## orthorhombic sodium monouranate (space group Pbam, no. 55)
r2SCAN results
remark: without LO-TO splitting
ω_max(Γ): 760 cm-1

## TaMo2 (space group Fd-3m)
HSE06 results
D(E) averaged from about 0.2 eV below to about 0.2 eV above E_F: 0.680 states/eV per atom